HfW₃N₆ [P6₃/mcm, no. 193], face: (0 0 1), rich: N / DFT-r2SCAN / surface formation energy of the most stable termination of the (001) facet at the upper limit of the nitrogen chemical potential 2.05 J/m²
Zr₄SiB₂N₂ [P-6m2, no. 187], face: (0 0 1), rich: N / DFT-r2SCAN / surface formation energy of the most stable termination of the (001) facet at the upper limit of the nitrogen chemical potential 2.07 J/m² / work function Φ of the lowest-energy (001) surface termination at the N-rich limit 5.06 eV
Zr₄AsN₃ [P6₃/mmc, no. 194], face: (0 0 1), rich: N / DFT-r2SCAN / surface formation energy of the most stable termination of the (001) facet at the upper limit of the nitrogen chemical potential 1.34 J/m² / work function Φ of the lowest-energy (001) surface termination at the N-rich limit 5.47 eV